{"compound": "Ca2GdIn9", "space_group": "I4/mmm, No. 139", "method": "SevenNet-l3i5 (machine-learned potential)", "cell volume per atom [Å³/atom]": 26.1}
{"compound": "Ga2Al4AsSb5", "space_group": "Pmm2, No. 25", "method": "optB88-vdW", "remark": "doubtful", "conduction-band effective mass [m_0]": 0.14}